Calculated properties

According to r2SCAN meta-GGA, interstitial O next to interstitial O in bixbyite In2O3 (space group Ia-3) (charge 0, atom: In with 7 O at 2.16 to 2.22 Å, 2.2 Å from the defect) has a ground-state q_Bader(In) of 1.98 e and a shift in the QTAIM atomic charge of In from its value in the defect-free crystal of 0.05 e. At the r2SCAN meta-GGA level, F on O's site in InGaZnO4 (space group P2/m) (Ga and Zn ordered in rows, charge +1, on the O site with 1 Zn at 1.98 Å and 3 In at 2.15 to 2.17 Å, atom: In with 5 O at 2.12 to 2.21 Å and 1 F at 2.31 Å, 2.3 Å from the defect) shows a ground-state q_Bader(In) of 1.95 e and a shift in the QTAIM atomic charge of In from its value in the defect-free crystal of 0.01 e. At the r2SCAN meta-GGA level, In_C at the (111) CTB in carbon (space group Fd-3m, cubic) (charge -1) shows a Bader charge of In at the site nearest the fault plane of 1.29 e, a d_min(In–X) at the site nearest the fault plane, X = any neighboring atom of 1.899 Å, a Q_Bader(In), far from the fault of 1.31 e and a nearest-neighbor distance of In far from the fault of 1.897 Å. At the r2SCAN meta-GGA level, Sn_Zn–In_Zn in wurtzite zinc monoxide (charge +1, atom: In with 4 O at 2.07 to 2.12 Å, part of the defect) shows a ground-state q_Bader(In) of 1.69 e. According to r2SCAN meta-GGA, decohesion at a (111) layer of indium atoms substituting for gold in gold (space group Fm-3m, cubic) (3.39 In per nm² or 1 per 4 primitive cells of the plane, neutral cell, cut between atomic planes 2.38 Å apart, with In in the crystal before cleaving) has a QTAIM atomic charge q(In) of 0.94 e, a minimum In-Au distance of 2.917 Å and an elongation along the sheet normal of 0.10 Å. At the r2SCAN on r2SCAN+rVV10 geometries level, an In atom (in C2H8HfInO3; bonded to 2 C and 2 O) of the adsorbed product of the step Hf-O-H* + InMe3 → Hf-O-InMe2* + CH4 (earlier: HfCl4 binds at O-H and loses Cl as HCl, then H2O replaces the grafted group's Cl with OH, releasing HCl (three times)) on α-cristobalite SiO2(101) with 4.9 Q³ silanols/nm² (coverage 0.61 per nm²) (remark: the product may have lower forms) shows a ground-state partial charge on In from Bader analysis of 1.39 e, a Q_Bader of In (final state, incl. core-hole charge) of 1.79 e and a ΔN_Bader of the adsorbate (core-hole state minus ground state, overestimates charge transfer) of 0.11. According to r2SCAN meta-GGA, indium interstitial in amorphous InGaZnO4 (charge +3, mean over cells' lowest sites) (remark: a learned potential made the glass) has a Bader effective charge of In, positive for electron loss of 1.93 e and a net magnetic moment (spin) of 0 Bohr magnetons. At the r2SCAN+rVV10 level, one indium atom on a suspended hexagonal BN single layer with one nitrogen monovacancy (where it lands from below) shows a Bader effective charge of In, positive for electron loss of 0.37 e, a Hirshfeld spin moment of In of 0.00 Bohr magnetons, a net magnetic moment (spin) of 0 Bohr magnetons and a shortest In-B distance of 2.50 Å.